Simulation summary

At the r2SCAN+rVV10 level, the band of the symmetric C-H stretch of CH3 bonded to C (mixed with the antisymmetric C-H stretch of CH2 bonded to C and N; the higher in wavenumber of 2 such; one mode per cell) at the reacting site before the step (O)2Hf(NEtMe)2* + H2O → (O)2Hf(NEtMe)(OH)* + HNEtMe (earlier: Hf(NEtMe)4 binds at O-H and loses NEtMe as HNEtMe, then the grafted group loses NEtMe as HNEtMe to another O-H) on amorphous SiO2 with a surface OH density of 4.1 nm⁻² (cell area 1.5 nm²) (remark: not checked against measurements; one small patch, and a learned potential made the glass) shows an infrared intensity I_⊥ (per cell, field perpendicular to the surface plane) of 6.7 km/mol. According to r2SCAN+rVV10, the band of the antisymmetric Si-Cl stretch of Cl bonded to Si (one mode per cell) at the reacting site after the step SiHCl3(g) → SiHCl2* + Cl* (at two neighbouring top atoms (bare Si and bare Si)) on otherwise H-terminated Si(111) (cell area 1.2 nm²) (remark: not checked against measurements; the product may have lower forms) has an infrared intensity I_⊥ (per cell, field perpendicular to the surface plane) of 2.0 km/mol.